r2SCAN gives Rb3Sr2PtO6 (C2/m) a first-neighbor distance r(Pt–O) of 2.03 Å, a first-neighbor distance r(Sr–O) of 2.49 Å and a first-neighbor distance r(Rb–O) of 2.76 Å.
r²SCAN+rVV10 gives C7H8O (P2_1) an electron density-of-states effective mass of 3.1 m_e, a Nc at 300 K of 1.4e+20 per cm³, an energy separation to the next conduction band of 0.14 eV, an effective mass of a hole (m*h) of 2.7 m_e, a DOS effective mass m*_DOS (holes) of 11 m_e and an effective density of states in the valence band at 300 K of 8.7e+20 per cm³.